Calculated properties

4H-silicon carbide [P6_3mc, hexagonal], interstitial boron, 4H polytype, charge 0, spin 1/2, about Cs symmetry, nucleus: Si with 3 C at 1.86 to 1.89 Å and 1 B at 1.90 Å, 2.57 Å from the atom with the most spin; PBEsol on HSE06 geometries (remark: this charge is never the stable one; the isotropic part lacks core polarization); isotropic hyperfine interaction with the ²⁹Si nucleus: -132 MHz; axial component b of the ²⁹Si hyperfine tensor (A∥ = a + 2b): -11.8 MHz
silicon (Si), interstitial nitrogen, charge 0, spin 1/2, about Cs symmetry, nucleus: Si with 4 Si at 2.29 to 2.36 Å, 2.29 Å from the atom with the most spin, mean of 2 alike; DD-PBE0 on HSE06 geometries (remark: the isotropic part lacks core polarization); isotropic hyperfine interaction with the ²⁹Si nucleus: -13.6 MHz; axial component b of the ²⁹Si hyperfine tensor (A∥ = a + 2b): -1.48 MHz